First-principles data

Q: What does r2SCAN give for Ta₇Mo intermetallic (space group C2/m)?
A: The lowest volume plasmon energy Ep is 20.45 eV.

Q: What does HSE06 + SOC give for BaMg₃Sn₂ intermetallic (space group C2/m)?
A: The undoped Seebeck coefficient along the third-best conducting direction at 300 K is 8 uV/K and the undoped Seebeck coefficient along the third-best conducting direction at 600 K is 3 uV/K.

Q: What does r2SCAN + SOC give for MnRh₃Pt₁₂ intermetallic (space group P4/mmm)?
A: The orbital magnetic moment of manganese with spins along c is 0.043 μB and the orbital magnetic moment of manganese with spins along [110] is 0.044 μB.

Task: estimate the HSE06 result for the oxygen vacancy (V_{O}) in amorphous O-Zr (33.3 at.% Zr, balance O) (remark: this method failed its lab check; a learned potential made the glass).
Answer: standard deviation of the thermodynamic transition level ε(+1/0) with respect to the VBM, over sites 0.23 eV and standard deviation of the thermodynamic transition level ε(0/-1) with respect to the VBM, over sites 0.21 eV